HSE06 on r2SCAN geometries run on a-InGaZnO4 (cooling rate 3 K/ps), Ga atom (bonded to 5 O; 3.41 Å from the defect) at interstitial H (charge -1; as H on metal; nearest metals Zn at 1.6 Å, Zn at 1.8 Å, Ga at 2.8 Å, Ga at 3.0 Å and In at 3.1 Å) (remark: such values missed their lab check; a learned potential made the glass; usually not the lowest form at this charge) finished: quadrupole coupling C_Q of ⁷¹Ga = 11.3 MHz
HSE06 on r2SCAN geometries run on Ga2O3 (amorphous), Ga atom (bonded to 4 O; 3.85 Å from the defect) at an O vacancy (charge 0; the missing O was bonded to 3 Ga; nearest metals Ga at 1.3 Å, Ga at 1.8 Å, Ga at 1.9 Å, Ga at 3.2 Å and Ga at 3.4 Å) (remark: such values missed their lab check; a learned potential made the glass; includes a lasting rearrangement of the glass; the sign means little, as η is near 1) finished: quadrupole coupling C_Q of ⁷¹Ga = -23.0 MHz